Simulation summary

| Crystal | System | Theory | Remark | ¹⁷O quadrupolar coupling constant C_Q [MHz] |
|---|---|---|---|---|
| amorphous InGaZnO4 of low density (5.24 g/cm³) | O atom (bonded to 2 In, 1 Ga and 1 Zn; to 2 In and 1 Zn without the defect; 3.40 Å from the defect) at an O vacancy (charge +2; the missing O was bonded to 1 In, 1 Ga and 1 Zn; nearest metals Zn at 2.2 Å, Ga at 3.0 Å, Zn at 3.4 Å, In at 3.4 Å and Zn at 3.4 Å) | LAK on r2SCAN geometries | such values missed their lab check; a learned potential made the glass; the structure isn't a minimum in HSE06; includes a lasting rearrangement of the glass | 5.30 |